Calculated properties

Compound & Space group & Method & Logarithmic volume derivative of the magnetic moment & Inverse volume compressibility [GPa] \\
\hline
Ga8MnY2 & P4/mmm, No. 123 & r2SCAN meta-GGA & 1.09 & 72.5 \\
VSrO3 & I4/mcm, No. 140 & r2SCAN+U & 0.96 & 174 \\
Mn2LaC2 & Fddd, No. 70 & r2SCAN meta-GGA & 2.63 & 115 \\
FeAsO & P21/c & r2SCAN meta-GGA & 1.07 & 97.3 \\
CrFe7 & Fm-3m & r2SCAN meta-GGA & 0.61 & 159 \\
AuMnSe4 & P2/m, No. 10 & r2SCAN meta-GGA & 0.24 & 32.6 \\
Ga3AuSc3 & Imm2, No. 44 & r2SCAN meta-GGA & -3.55 & 85.8 \\
Ag2NiY8 & C2/m, No. 12 & r2SCAN meta-GGA & 0.51 & 52.7 \\
MnSrSbO6 & P312, No. 149 & r2SCAN+U & 0.60 & 94.2 \\
Zn2Rh2CoFeTa2 & P-4m2, No. 115 & r2SCAN meta-GGA & 4.06 & 193 \\
ScPd3O6 & Cmmm, No. 65 & r2SCAN meta-GGA & 0.07 & 205 \\
Heusler MnRu2Sb & - & r2SCAN meta-GGA & 0.52 & 211 \\
PtLiF6 & R-3, No. 148 & r2SCAN meta-GGA & 0.02 & 23.0 \\
GaFe6Si & P4/mmm, No. 123 & r2SCAN meta-GGA & 0.77 & 172 \\
Hf3Ru4Sb & R-3m & r2SCAN meta-GGA & 2.94 & 201 \\
YBiFe2O6 & R3 & r2SCAN+U & 0.14 & 134 \\